Ru3Cu3Al2 in R-3m, neutral Cu vacancy defect (next to 2 Cu and 6 Ru), pure-element reservoirs, 32-atom supercell
functional: PET-MAD-S 1.6 (machine-learned potential)
formation enthalpy: 1.1 eV

Al5N2PAs2 in R3m, neutral Al vacancy defect (site 5 of 5), pure-element reservoirs, 30-atom supercell
functional: PET-OMat-S (machine-learned potential)
formation enthalpy: 2.5 eV

Cr2VO4 in Fd-3m, neutral O vacancy defect, pure-element reservoirs, 28-atom supercell
functional: r²SCAN
remark: doubtful: it includes the strain energy of another functional's geometry
formation enthalpy: 5.2 eV

CaBe2As2 in P-3m1, neutral Ca interstitial, pure-element reservoirs, 45-atom supercell
functional: LDA
remark: doubtful: it includes the strain energy of another functional's geometry
formation enthalpy: 0.9 eV

KRbAu2 in Fm-3m, neutral Rb vacancy defect, pure-element reservoirs, 32-atom supercell
functional: r²SCAN
remark: doubtful
formation enthalpy: 2.9 eV

Sn4Ge7Si in P3m1, neutral Sn vacancy (site 2 of 4), 36-atom cell, from the pure elements
functional: rev-vdW-DF2
remark: doubtful: it includes the strain energy of another functional's geometry
formation enthalpy: 1.1 eV

Ga5P2As3 in Cm, neutral As-on-P antisite, 30-atom cell, from the pure elements
functional: LDA
remark: doubtful: it includes the strain energy of another functional's geometry
formation enthalpy: 0.1 eV

Hf2TaS5Se in P3m1, neutral S vacancy (site 2 of 5), 36-atom cell, from the pure elements
functional: GGA-PBE
remark: doubtful: it includes the strain energy of another functional's geometry
formation enthalpy: 3.8 eV

In5Sn in R32, neutral Sn-on-In antisite (next to 10 In and 2 Sn), under +2% of biaxial strain in the (0001) plane, 24-atom cell, Sn-rich
functional: optB88-vdW
remark: doubtful: it includes the strain energy of another functional's geometry
formation enthalpy: 0.1 eV

TiCrC2 in R-3m, neutral Cr vacancy defect, pure-element reservoirs, 28-atom supercell
functional: revPBE
remark: doubtful: it includes the strain energy of another functional's geometry
formation enthalpy: 4.4 eV

SnSi4C5 in P3m1, neutral Cu interstitial, pure-element reservoirs, 30-atom supercell
functional: LDA
remark: doubtful: it includes the strain energy of another functional's geometry
formation enthalpy: 4.2 eV

HgZn3S4 in P-4m2, neutral Hg vacancy, under +1.2% of biaxial strain in the (001) plane (on the ordered crystal's own axes), 32-atom cell, from the pure elements
functional: SevenNet-l3i5+D3(BJ) (machine-learned potential)
formation enthalpy: 2.0 eV

InGaTe2 in R-3m, neutral Te-on-In antisite defect, pure-element reservoirs, 28-atom supercell
functional: GGA-PBEsol
formation enthalpy: 0.7 eV

SeS in P2, neutral O interstitial, 24-atom supercell, Se-rich conditions
functional: TPSS
remark: doubtful: it includes the strain energy of another functional's geometry
formation enthalpy: -0.3 eV

Sc3InGa2N6 in Cm, neutral Sc-on-Ga antisite (site 1 of 2), 24-atom cell, from the pure elements
functional: MACE-MPA-0 (machine-learned potential)
formation enthalpy: -3.9 eV

WMoSSe3 in Pmn2_1, neutral Mo-on-S antisite defect, pure-element reservoirs, 24-atom supercell
functional: rVV10
formation enthalpy: 5.3 eV